Simulation summary

Formula; Space group; Method; Remark; Volume [Å³/atom]
CrOZr3; Cmcm; DFT-PBEsol; -; 16
La3Ni4Si2; C2/m; DFT-PBEsol; -; 19
In3Te8Tl5Zr2; P1; DFT-PBEsol; -; 31
Cl6InMgV; P312; DFT-PBEsol; -; 26
CrMoNPdW; Pmmm; DFT-PBEsol; -; 13
InMn8; I4/mmm; DFT-PBEsol; -; 11
Cd4SSe2Te; Pm; Stillinger-Weber (force field); -; 28
CoNb6Rh; Pm-3; LAK; -; 17
Pt2S2Se4Zr; Cm; PET-MAD-S 1.6+D3(BJ) (machine-learned potential); -; 22
CdCs2O4Ti; I-4; MACE-MPA-0 (machine-learned potential); -; 21
VAl2Fe; Fmmm; DFT-PBEsol; -; 13
CuGa3Sc2; P3m1; DFT-PBEsol; -; 17
ordered Ni3In0.5Ga0.5; P4/mmm; SevenNet-l3i5 (machine-learned potential); -; 12
BaGaInPd; R3m; DFT-PBEsol; -; 26
Cd2Ge4MnRe5; Cmmm; MACE-MPA-0 (machine-learned potential); not the ground state; 18
Co2MnNi9Pd3; Cm; DFT-PBEsol; -; 12